α-cristobalite SiO2(101) with 2.4 OSiMe3 and 2.4 OH per nm², band of the Si-O stretch of OH bonded to Si (mixed with the motion of the slab's own bonds; 2 modes per cell) at the reacting site before the step O-H* + HfCl4 → O-HfCl3* + HCl, 1.6 nm² cell by PBEsol (remark: such values missed their lab check in r2SCAN+rVV10; one of several forms of this termination) -> intensity-weighted average harmonic wavenumber 939 cm-1